Calculated properties

Q: What does LAK give for the (100) ordered InAs₀.₄Sb₀.₆ surface (I4̄m2) (9.2 Å thin film)?
A: The valence band maximum below the vacuum level is 4.83 eV.

Q: What does r2SCAN+D3(BJ) give for a nanosheet of ordered In₀.₂₅Ga₀.₇₅Se (P2₁/m) (layer count 2)?
A: The valence band maximum below the vacuum level is 5.83 eV.